Computed values

Q: What does DFT-LDA give for fcc iridium(111) surface in Fm-3m (6.7 Å film) (remark: doubtful: it includes the strain energy of another functional's geometry)?
A: The surface energy is 2.9 J/m2.

Task: estimate the DFT (PBEsol) result for the (110) surface of rock-salt BaS in Fm-3m (6.7 Å film).
Answer: surface energy 0.8 J/m2